Calculations on Ag2RbCsS6 (space group C2) with HSE06 hybrid DFT yield an average nearest-neighbor distance around Cs (CN = 20) of 4.128 Å and an average nearest-neighbor distance around Rb (CN = 20) of 4.112 Å.